Computed values

crystal & symmetry & case & functional & remark & specific surface energy [J/m^2] \\
\hline
CrPdAs & Pnma & (001) surface, 11.3 Å film & r²SCAN & doubtful: it includes the strain energy of another functional's geometry & 1.2 \\
GaNiPt & #12 & (110) surface plane, 10.2 Å film & PBEsol & - & 2.1 \\
Pt5Cu & P4/mmm & (110) surface, 3.9 Å film & PET-OMat-S (machine-learned potential) & - & 1.8 \\
Au$_8$Rh & #139 & (001) surface plane, 6.1 Å film & MACE-MPA-0 (machine-learned potential) & - & 1.0 \\